Calculated properties

zinc-blende Ge₀.₅Si₀.₅, indium replacing germanium | hybrid DFT (HSE06) (remark: this charge state isn't settled) | In–Si nearest-neighbour bond length for charge +1: 2.48 Å | displacement of In from the lattice site in charge state +1: 0.05 Å